DFT results

Cr5Rh6Sn intermetallic in Immm, orthorhombic / DFT (r2SCAN) / number of electrons in occupied 5p states per Sn atom 2.8 / EF-referenced center of mass of the occupied Sn 5p partial DOS -4.06 eV
La2RhPt3P4 in P-4m2 / DFT (r2SCAN) / number of electrons in occupied 5d states per Pt atom 8.8 / EF-referenced center of mass of the occupied Pt 5d partial DOS -4.48 eV / number of electrons in occupied 3p states per P atom 3.5 / EF-referenced center of mass of the occupied P 3p partial DOS -4.72 eV
Ti8ZnBi2 intermetallic in C2/m, monoclinic / DFT (r2SCAN) / number of electrons in occupied 3d states per Ti atom 3.0 / EF-referenced center of mass of the occupied Ti 3d partial DOS -1.18 eV / number of electrons in occupied 3d states per Zn atom 9.9 / EF-referenced center of mass of the occupied Zn 3d partial DOS -6.85 eV / number of electrons in occupied 6s states per Bi atom 1.7 / EF-referenced center of mass of the occupied Bi 6s partial DOS -11.74 eV
NiAs-type molybdenum mononitride / DFT (r2SCAN) / number of electrons in occupied 4d states per Mo atom 4.5 / EF-referenced center of mass of the occupied Mo 4d partial DOS -4.00 eV / number of electrons in occupied 2p states per N atom 4.0 / EF-referenced center of mass of the occupied N 2p partial DOS -5.97 eV
silver mercury neptunium oxide AgHg2NpO6 in P-1, triclinic / r2SCAN+rVV10 / number of electrons in occupied 5f states per Np atom 3.6 / centre of gravity of the occupied Np 5f states with respect to the top of the valence band -3.02 eV / number of electrons in occupied 2p states per O atom 4.7 / centre of gravity of the occupied O 2p states with respect to the top of the valence band -3.36 eV
FeLa2SbO7 in Imma, orthorhombic / r2SCAN+U / number of electrons in occupied 5d states per La atom 1.1 / centre of gravity of the occupied La 5d states with respect to the top of the valence band -3.04 eV / number of electrons in occupied 4f states per La atom 0.2 / centre of gravity of the occupied La 4f states with respect to the top of the valence band -2.14 eV / number of electrons in occupied 3d states per Fe atom 5.6 / centre of gravity of the occupied Fe 3d states with respect to the top of the valence band -5.66 eV
C3H4CdIN3S in P21/c / r2SCAN+rVV10 / number of electrons in occupied 1s states per H atom 0.7 / centre of gravity of the occupied H 1s states with respect to the top of the valence band -5.96 eV / number of electrons in occupied 3p states per S atom 4.5 / centre of gravity of the occupied S 3p states with respect to the top of the valence band -1.73 eV / number of electrons in occupied 5p states per I atom 5.6 / centre of gravity of the occupied I 5p states with respect to the top of the valence band -0.72 eV
Au8Zn2Sn in C2/m / DFT (r2SCAN) / number of electrons in occupied 5d states per Au atom 9.8 / EF-referenced center of mass of the occupied Au 5d partial DOS -4.64 eV / number of electrons in occupied 3d states per Zn atom 10 / EF-referenced center of mass of the occupied Zn 3d partial DOS -7.76 eV / number of electrons in occupied 5s states per Sn atom 1.8 / EF-referenced center of mass of the occupied Sn 5s partial DOS -7.05 eV
sodium strontium chromium oxide NaSrCrO4 in P21/m, monoclinic / r2SCAN+U / number of electrons in occupied 3d states per Cr atom 4.0 / centre of gravity of the occupied Cr 3d states with respect to the top of the valence band -4.97 eV / number of electrons in occupied 2p states per O atom 5.0 / centre of gravity of the occupied O 2p states with respect to the top of the valence band -3.90 eV
Hf5Ru6Sn intermetallic in Immm, orthorhombic / DFT (r2SCAN) / number of electrons in occupied 5d states per Hf atom 2.8 / EF-referenced center of mass of the occupied Hf 5d partial DOS -3.19 eV / number of electrons in occupied 4d states per Ru atom 7.4 / EF-referenced center of mass of the occupied Ru 4d partial DOS -2.88 eV / number of electrons in occupied 5s states per Sn atom 1.2 / EF-referenced center of mass of the occupied Sn 5s partial DOS -9.00 eV
K2PaU2Se6 in C2/m / r2SCAN+rVV10 / number of electrons in occupied 3p states per K atom 6.0 / centre of gravity of the occupied K 3p states with respect to the top of the valence band -14.81 eV / number of electrons in occupied 6d states per Pa atom 2.4 / number of electrons in occupied 5f states per Pa atom 1.8 / centre of gravity of the occupied Pa 5f states with respect to the top of the valence band -0.95 eV / number of electrons in occupied 6d states per U atom 2.0
GaTeSe2 in P1, triclinic / r2SCAN+rVV10 / number of electrons in occupied 4s states per Ga atom 1.1 / centre of gravity of the occupied Ga 4s states with respect to the top of the valence band -7.92 eV / number of electrons in occupied 4p states per Ga atom 1.7 / number of electrons in occupied 5s states per Te atom 1.9 / centre of gravity of the occupied Te 5s states with respect to the top of the valence band -11.24 eV / number of electrons in occupied 5p states per Te atom 3.8
NbCs2SBr5 in I4mm, tetragonal / r2SCAN+rVV10 / number of electrons in occupied 5p states per Cs atom 6.0 / centre of gravity of the occupied Cs 5p states with respect to the top of the valence band -6.81 eV / number of electrons in occupied 4d states per Nb atom 3.7 / number of electrons in occupied 3p states per S atom 4.4 / centre of gravity of the occupied S 3p states with respect to the top of the valence band -1.57 eV / number of electrons in occupied 4p states per Br atom 5.4
LaNi2GaGe in P4/nmm / DFT (r2SCAN) / number of electrons in occupied 4p states per Ge atom 3.1 / EF-referenced center of mass of the occupied Ge 4p partial DOS -3.11 eV
C7H4N4S in P21/c, monoclinic / r2SCAN+rVV10 / number of electrons in occupied 2p states per C atom 2.6 / centre of gravity of the occupied C 2p states with respect to the top of the valence band -4.93 eV / number of electrons in occupied 1s states per H atom 0.6 / centre of gravity of the occupied H 1s states with respect to the top of the valence band -6.65 eV / number of electrons in occupied 2p states per N atom 3.2 / centre of gravity of the occupied N 2p states with respect to the top of the valence band -4.51 eV
TiCoRhGe in F-43m / DFT (r2SCAN) / number of electrons in occupied 4s states per Ge atom 1.4 / EF-referenced center of mass of the occupied Ge 4s partial DOS -10.39 eV / number of electrons in occupied 4p states per Ge atom 3.2 / EF-referenced center of mass of the occupied Ge 4p partial DOS -4.66 eV